ordered In₀.₅Ga₀.₅Te₀.₂₅Se₀.₅S₀.₂₅ (space group Pm, monoclinic) by r2SCANh => calculated band gap 1.35 eV
Zr₂VCo₃ (space group R-3m, rhombohedral) by HSE06 => calculated band gap 0.00 eV
Sr2InGaO5 (space group Ima2) by HSE06 => calculated band gap 3.06 eV
SrMnIrP₂ (100) (space group I-4m2, tetragonal), 7.9 Å thin film by vdW-DF-C09 => calculated band gap 0.00 eV